Calculated properties

InGa3N4 (P3m1) was studied in DFT (r2SCAN), where its ordinary refractive index equals 2.458 and its refractive index for polarisation parallel to the c-axis equals 2.512.